Relaxed structures from a DFT study of pyridine adsorbed on Si(111), with one OH on each top Si atom

They can include metastable forms and reference structures, such as a clean host or a free molecule. Learned potentials proposed many of the starting structures, and made any amorphous part.

A slab (C5H23NO9Si54), relaxed in r2SCAN+rVV10 with the first 27 atoms held:
92
Lattice="11.531 0 0 -5.7655 9.9862 0 0 0 32" pbc="T T F"
H 1.922 1.11 5
H 5.765 1.11 5
H 9.609 1.11 5
H 0 4.439 5
H 3.844 4.439 5
H 7.687 4.439 5
H -1.922 7.768 5
H 1.922 7.768 5
H 5.765 7.768 5
Si 1.922 1.11 6.495
Si 5.766 1.11 6.495
Si 9.609 1.11 6.495
Si 0 4.438 6.495
Si 3.844 4.438 6.495
Si 7.687 4.438 6.495
Si -1.922 7.767 6.495
Si 1.922 7.767 6.495
Si 5.766 7.767 6.495
Si 0 0 7.28
Si 3.844 0 7.28
Si 7.687 0 7.28
Si -1.922 3.329 7.28
Si 1.922 3.329 7.28
Si 5.766 3.329 7.28
Si -3.844 6.657 7.28
Si 0 6.657 7.28
Si 3.844 6.657 7.28
Si 3.856 0.012 9.628
Si 11.52 0.013 9.626
Si -1.902 3.333 9.633
Si 1.925 3.318 9.636
Si 5.75 3.328 9.634
Si 7.688 6.64 9.614
Si -0.006 6.665 9.631
Si 3.849 6.663 9.628
Si 1.922 9.979 9.626
Si -3.844 8.87 10.324
Si 7.693 2.223 10.363
Si 1.922 5.547 10.38
Si 5.766 5.548 10.42
Si -1.923 5.55 10.43
Si 0.002 8.88 10.437
Si 3.844 8.878 10.429
Si 0.011 2.219 10.463
Si 3.838 2.217 10.471
Si -3.847 8.836 12.633
Si 7.702 2.189 12.692
Si 1.921 5.515 12.716
Si 0.024 2.184 12.845
Si -1.928 5.531 12.793
Si 5.763 5.524 12.778
Si 3.849 8.85 12.792
Si -0.003 8.855 12.805
Si 3.833 2.184 12.856
Si 5.811 1.101 13.547
Si 9.594 1.088 13.548
Si 0.01 4.431 13.549
Si 7.68 4.376 13.522
Si 1.925 7.709 13.534
Si -1.965 7.766 13.529
Si 5.804 7.753 13.523
Si 1.927 0.977 13.589
Si 3.83 4.433 13.556
O 1.918 0.532 15.187
O 9.497 1.036 15.217
O 5.963 1.11 15.216
O 7.65 4.141 15.188
O 0.039 4.477 15.222
O 3.806 4.484 15.223
O 1.933 7.495 15.202
O -2.103 7.813 15.192
O 5.922 7.765 15.188
H -2.549 8.615 15.499
H 6.235 8.611 15.537
H 9.374 1.897 15.632
H 6.301 1.951 15.55
H 3.595 5.348 15.595
H 0.237 5.352 15.577
H 7.576 4.95 15.707
H 1.97 8.312 15.711
H 2.091 1.216 15.922
H 4.369 1.202 17.062
N 2.577 2.21 17.103
H 0.875 3.358 17.2
C 3.851 2.064 17.47
C 1.898 3.268 17.547
C 4.5 2.969 18.295
C 2.467 4.224 18.376
H 5.538 2.813 18.561
H 1.881 5.071 18.708
C 3.794 4.072 18.754
H 4.272 4.806 19.392

A slab (C5H23NO9Si54), relaxed in r2SCAN+rVV10 with the first 27 atoms held:
92
Lattice="11.531 0 0 -5.7655 9.9862 0 0 0 32" pbc="T T F"
H 1.922 1.11 5
H 5.765 1.11 5
H 9.609 1.11 5
H 0 4.439 5
H 3.844 4.439 5
H 7.687 4.439 5
H -1.922 7.768 5
H 1.922 7.768 5
H 5.765 7.768 5
Si 1.922 1.11 6.495
Si 5.766 1.11 6.495
Si 9.609 1.11 6.495
Si 0 4.438 6.495
Si 3.844 4.438 6.495
Si 7.687 4.438 6.495
Si -1.922 7.767 6.495
Si 1.922 7.767 6.495
Si 5.766 7.767 6.495
Si 0 0 7.28
Si 3.844 0 7.28
Si 7.687 0 7.28
Si -1.922 3.329 7.28
Si 1.922 3.329 7.28
Si 5.766 3.329 7.28
Si -3.844 6.657 7.28
Si 0 6.657 7.28
Si 3.844 6.657 7.28
Si 0.008 0.007 9.631
Si 7.683 0.006 9.628
Si 1.911 3.341 9.628
Si 5.778 3.341 9.626
Si 9.61 3.322 9.626
Si 3.841 6.646 9.635
Si 0.016 6.656 9.634
Si 7.669 6.662 9.633
Si -1.922 9.969 9.614
Si 3.846 2.212 10.324
Si 0 2.222 10.437
Si 7.69 2.221 10.429
Si -1.926 5.552 10.363
Si -3.841 8.879 10.432
Si 0.001 8.877 10.419
Si 3.846 8.875 10.379
Si 1.929 5.546 10.472
Si 5.758 5.548 10.461
Si 3.849 2.179 12.633
Si -1.935 5.518 12.692
Si 3.845 8.844 12.715
Si 0.004 2.197 12.804
Si 7.684 2.192 12.792
Si 5.745 5.514 12.842
Si -3.837 8.859 12.797
Si 0.004 8.853 12.777
Si 1.934 5.513 12.857
Si 1.967 1.11 13.531
Si 5.73 1.095 13.522
Si 9.61 1.05 13.534
Si -0.044 4.428 13.545
Si 7.705 4.416 13.548
Si -1.912 7.704 13.523
Si 5.755 7.758 13.549
Si 3.845 4.306 13.586
Si 1.937 7.762 13.557
O 9.603 0.832 15.201
O 5.612 1.104 15.187
O 2.107 1.162 15.194
O 3.862 3.866 15.186
O -0.2 4.433 15.214
O 7.799 4.365 15.217
O -1.877 7.469 15.189
O 1.961 7.814 15.223
O 5.72 7.799 15.222
H 2.568 1.958 15.497
H 5.313 1.954 15.538
H 7.923 5.226 15.632
H -0.528 5.277 15.551
H 2.183 8.675 15.595
H 5.517 8.672 15.578
H 9.579 1.649 15.713
H -1.791 8.277 15.707
H 3.714 4.56 15.915
H 1.458 4.501 16.982
N 3.221 5.555 17.096
H 4.886 6.745 17.267
C 1.94 5.369 17.421
C 3.856 6.624 17.58
C 1.241 6.24 18.242
C 3.236 7.546 18.409
H 0.2 6.05 18.472
C 1.903 7.351 18.744
H 3.788 8.402 18.778
H 1.387 8.057 19.385

A slab (C5H23NO9Si54), relaxed in r2SCAN+rVV10 with the first 27 atoms held:
92
Lattice="11.531 0 0 -5.7655 9.9862 0 0 0 32" pbc="T T F"
H 1.922 1.11 5
H 5.765 1.11 5
H 9.609 1.11 5
H 0 4.439 5
H 3.844 4.439 5
H 7.687 4.439 5
H -1.922 7.768 5
H 1.922 7.768 5
H 5.765 7.768 5
Si 1.922 1.11 6.495
Si 5.766 1.11 6.495
Si 9.609 1.11 6.495
Si 0 4.438 6.495
Si 3.844 4.438 6.495
Si 7.687 4.438 6.495
Si -1.922 7.767 6.495
Si 1.922 7.767 6.495
Si 5.766 7.767 6.495
Si 0 0 7.28
Si 3.844 0 7.28
Si 7.687 0 7.28
Si -1.922 3.329 7.28
Si 1.922 3.329 7.28
Si 5.766 3.329 7.28
Si -3.844 6.657 7.28
Si 0 6.657 7.28
Si 3.844 6.657 7.28
Si 0.009 0.009 9.631
Si 7.681 0.007 9.629
Si 1.91 3.341 9.628
Si 5.779 3.341 9.627
Si 9.61 3.32 9.627
Si 3.843 6.645 9.634
Si 0.017 6.658 9.634
Si 7.668 6.661 9.634
Si -1.92 9.967 9.614
Si 3.846 2.211 10.319
Si 0 2.224 10.442
Si 7.69 2.222 10.435
Si -1.924 5.551 10.357
Si -3.84 8.878 10.43
Si 0.001 8.877 10.427
Si 3.846 8.876 10.37
Si 1.93 5.547 10.469
Si 5.757 5.547 10.468
Si 3.847 2.177 12.626
Si -1.932 5.516 12.683
Si 3.845 8.846 12.702
Si 0.005 2.201 12.812
Si 7.683 2.195 12.801
Si -3.838 8.858 12.795
Si 0.003 8.854 12.789
Si 1.937 5.516 12.852
Si 5.741 5.514 12.852
Si 9.61 1.047 13.532
Si 1.968 1.107 13.531
Si 5.725 1.1 13.527
Si -0.038 4.436 13.549
Si -1.916 7.699 13.52
Si 5.751 7.765 13.548
Si 3.837 4.3 13.586
Si 7.709 4.424 13.551
Si 1.944 7.764 13.556
O 9.604 0.801 15.198
O 5.598 1.125 15.19
O 2.112 1.159 15.192
O 3.828 3.839 15.18
O 7.821 4.4 15.22
O -0.184 4.472 15.22
O -1.899 7.441 15.186
O 1.994 7.821 15.223
O 5.709 7.83 15.219
H 2.547 1.97 15.494
H 5.254 1.963 15.528
H -0.561 5.304 15.533
H 8.032 5.258 15.607
H 2.233 8.682 15.586
H 5.429 8.687 15.565
H 9.583 1.607 15.725
H -1.857 8.245 15.716
H 3.643 4.514 15.924
H 1.321 4.892 17.119
N 3.273 5.535 17.099
H 5.17 6.327 17.14
C 2.008 5.635 17.512
C 4.161 6.436 17.52
C 1.581 6.638 18.368
C 3.82 7.478 18.369
H 0.544 6.685 18.674
H 4.572 8.193 18.679
C 2.504 7.58 18.8
H 2.201 8.385 19.459

A slab (C5H23NO9Si54), relaxed in r2SCAN+rVV10 with the first 27 atoms held:
92
Lattice="11.531 0 0 -5.7655 9.9862 0 0 0 32" pbc="T T F"
H 1.922 1.11 5
H 5.765 1.11 5
H 9.609 1.11 5
H 0 4.439 5
H 3.844 4.439 5
H 7.687 4.439 5
H -1.922 7.768 5
H 1.922 7.768 5
H 5.765 7.768 5
Si 1.922 1.11 6.495
Si 5.766 1.11 6.495
Si 9.609 1.11 6.495
Si 0 4.438 6.495
Si 3.844 4.438 6.495
Si 7.687 4.438 6.495
Si -1.922 7.767 6.495
Si 1.922 7.767 6.495
Si 5.766 7.767 6.495
Si 0 0 7.28
Si 3.844 0 7.28
Si 7.687 0 7.28
Si -1.922 3.329 7.28
Si 1.922 3.329 7.28
Si 5.766 3.329 7.28
Si -3.844 6.657 7.28
Si 0 6.657 7.28
Si 3.844 6.657 7.28
Si 3.856 0.011 9.628
Si 11.521 0.013 9.626
Si -1.902 3.332 9.633
Si 1.926 3.319 9.636
Si 5.752 3.327 9.634
Si 7.689 6.64 9.614
Si -0.005 6.664 9.631
Si 3.848 6.662 9.628
Si 1.922 9.98 9.626
Si -3.844 8.87 10.325
Si 7.694 2.223 10.366
Si 1.922 5.547 10.386
Si 5.767 5.548 10.417
Si -1.922 5.55 10.429
Si 0.003 8.88 10.436
Si 3.844 8.878 10.426
Si 0.011 2.219 10.462
Si 3.839 2.217 10.47
Si -3.847 8.836 12.635
Si 7.703 2.19 12.696
Si 1.921 5.515 12.725
Si 0.024 2.183 12.843
Si -1.927 5.53 12.793
Si 5.765 5.524 12.773
Si 3.85 8.849 12.787
Si -0.002 8.854 12.802
Si 3.834 2.183 12.854
Si 5.811 1.099 13.546
Si 9.596 1.085 13.548
Si 7.68 4.378 13.523
Si 1.926 7.712 13.536
Si -1.963 7.766 13.528
Si 5.803 7.751 13.521
Si 1.928 0.978 13.588
Si 0.009 4.427 13.551
Si 3.835 4.431 13.555
O 1.915 0.538 15.187
O 9.504 1.022 15.216
O 5.96 1.1 15.215
O 7.645 4.153 15.189
O 0.03 4.463 15.226
O 3.826 4.474 15.222
O 1.938 7.515 15.205
O -2.101 7.811 15.192
O 5.917 7.756 15.187
H -2.552 8.61 15.499
H 6.217 8.604 15.542
H 6.268 1.948 15.559
H 9.401 1.882 15.64
H 0.178 5.346 15.587
H 3.635 5.34 15.6
H 7.56 4.965 15.702
H 1.981 8.338 15.704
H 2.094 1.222 15.919
H 4.338 1.07 17.064
N 2.619 2.198 17.104
H 1.001 3.461 17.2
C 3.881 1.965 17.471
C 2.015 3.301 17.549
C 4.591 2.824 18.296
C 2.647 4.213 18.382
H 5.616 2.597 18.561
H 2.12 5.097 18.716
C 3.962 3.971 18.758
H 4.488 4.669 19.398

A slab (C5H23NO9Si54), relaxed in r2SCAN+rVV10 with the first 27 atoms held:
92
Lattice="11.531 0 0 -5.7655 9.9862 0 0 0 32" pbc="T T F"
H 1.922 1.11 5
H 5.765 1.11 5
H 9.609 1.11 5
H 0 4.439 5
H 3.844 4.439 5
H 7.687 4.439 5
H -1.922 7.768 5
H 1.922 7.768 5
H 5.765 7.768 5
Si 1.922 1.11 6.495
Si 5.766 1.11 6.495
Si 9.609 1.11 6.495
Si 0 4.438 6.495
Si 3.844 4.438 6.495
Si 7.687 4.438 6.495
Si -1.922 7.767 6.495
Si 1.922 7.767 6.495
Si 5.766 7.767 6.495
Si 0 0 7.28
Si 3.844 0 7.28
Si 7.687 0 7.28
Si -1.922 3.329 7.28
Si 1.922 3.329 7.28
Si 5.766 3.329 7.28
Si -3.844 6.657 7.28
Si 0 6.657 7.28
Si 3.844 6.657 7.28
Si 3.854 0.009 9.628
Si 11.52 -0.001 9.631
Si -1.922 3.333 9.629
Si 1.924 3.312 9.618
Si 5.759 3.337 9.634
Si -0.008 6.662 9.623
Si 3.853 6.667 9.632
Si 7.687 6.652 9.628
Si 1.928 9.982 9.633
Si 1.923 5.538 10.346
Si -0.002 2.219 10.412
Si 3.845 2.223 10.44
Si 7.683 2.22 10.397
Si -1.922 5.549 10.425
Si 5.767 5.553 10.44
Si -3.838 8.88 10.373
Si 0.005 8.878 10.421
Si 3.842 8.878 10.462
Si 7.678 2.195 12.742
Si 1.919 5.502 12.666
Si -3.825 8.856 12.706
Si -0.007 2.197 12.766
Si 3.839 2.206 12.808
Si -1.916 5.525 12.785
Si 5.765 5.535 12.808
Si 0.01 8.851 12.78
Si 3.845 8.854 12.843
Si 1.907 1.06 13.531
Si 0.025 4.415 13.533
Si 7.693 4.396 13.546
Si -1.922 7.747 13.537
Si 1.913 7.671 13.516
Si 5.771 1.081 13.553
Si 9.595 1.109 13.561
Si 3.814 4.439 13.55
Si 5.815 7.765 13.558
O 1.852 7.295 15.14
O 1.852 0.843 15.194
O 5.792 0.982 15.223
O 9.575 1.142 15.232
O 7.724 4.211 15.211
O 0.101 4.335 15.197
O 3.709 4.44 15.216
O -1.962 7.684 15.206
O 5.963 7.767 15.224
H 9.461 2.025 15.604
H 0.284 5.17 15.645
H 3.354 5.256 15.591
H -1.871 8.535 15.649
H 6.403 8.555 15.565
H 1.732 1.649 15.709
H 5.848 1.83 15.677
H 7.786 5.03 15.715
H 1.901 8.016 15.783
H 4.34 9.344 17.067
H 7.791 0.188 17.471
C 3.587 8.684 17.478
H 4.854 6.944 17.581
C 2.295 9.15 17.697
C 3.868 7.354 17.76
C 2.843 6.548 18.242
C 1.341 8.259 18.183
H 0.321 8.589 18.355
H 3.029 5.501 18.465
N 1.596 6.977 18.451

A slab (H18O9Si54), relaxed in r2SCAN+rVV10 with the first 27 atoms held:
81
Lattice="11.531 0 0 -5.7655 9.9862 0 0 0 28" pbc="T T F"
H 1.922 1.11 5
H 5.765 1.11 5
H 9.609 1.11 5
H 0 4.439 5
H 3.844 4.439 5
H 7.687 4.439 5
H -1.922 7.768 5
H 1.922 7.768 5
H 5.765 7.768 5
Si 1.922 1.11 6.495
Si 5.766 1.11 6.495
Si 9.609 1.11 6.495
Si 0 4.438 6.495
Si 3.844 4.438 6.495
Si 7.687 4.438 6.495
Si -1.922 7.767 6.495
Si 1.922 7.767 6.495
Si 5.766 7.767 6.495
Si 0 0 7.28
Si 3.844 0 7.28
Si 7.687 0 7.28
Si -1.922 3.329 7.28
Si 1.922 3.329 7.28
Si 5.766 3.329 7.28
Si -3.844 6.657 7.28
Si 0 6.657 7.28
Si 3.844 6.657 7.28
Si 0.001 0.001 9.628
Si 3.844 0.001 9.628
Si 7.688 0.001 9.628
Si -1.922 3.33 9.628
Si 1.922 3.33 9.629
Si 5.765 3.329 9.628
Si -3.843 6.659 9.629
Si 0.001 6.658 9.628
Si 3.844 6.658 9.628
Si 0 2.22 10.413
Si 3.844 2.22 10.413
Si 7.688 2.22 10.413
Si -1.921 5.548 10.413
Si 1.923 5.548 10.414
Si 5.766 5.548 10.412
Si -3.842 8.877 10.415
Si 0.001 8.877 10.412
Si 3.845 8.877 10.412
Si -0.002 2.192 12.767
Si 3.842 2.192 12.767
Si 7.686 2.191 12.767
Si -1.921 5.52 12.767
Si 1.923 5.52 12.768
Si 5.767 5.52 12.765
Si -3.841 8.849 12.77
Si 0.003 8.848 12.765
Si 3.847 8.848 12.766
Si 1.92 1.077 13.544
Si 5.764 1.074 13.543
Si 9.607 1.074 13.543
Si 0.001 4.404 13.543
Si 3.846 4.404 13.543
Si 7.688 4.403 13.543
Si -1.917 7.732 13.544
Si 1.926 7.733 13.542
Si 5.769 7.731 13.543
O 1.916 0.966 15.211
O 5.761 0.955 15.209
O 9.602 0.956 15.209
O 0.002 4.288 15.21
O 3.849 4.289 15.21
O 7.687 4.287 15.209
O -1.909 7.615 15.21
O 1.929 7.62 15.209
O 5.767 7.611 15.21
H 1.904 1.809 15.677
H 5.75 1.795 15.68
H 9.591 1.797 15.68
H 0.006 5.13 15.678
H 3.863 5.131 15.678
H 7.69 5.128 15.679
H -1.879 8.456 15.68
H 1.95 8.462 15.677
H 5.781 8.45 15.682
